ScO(CO2)(OH) (C2/m)
functional: DFT (r2SCAN)
E_f: -2.13 eV per atom

YCrB4-type YbAlB₄
functional: DFT (r2SCAN)
crystal density: 6.80 g/cm^3
decomposition energy ΔE_d (compound minus competing phases): -19 meV/atom
cohesive energy per atom: 5.57 eV per atom
DOS at the Fermi level: 0.31 per eV per atom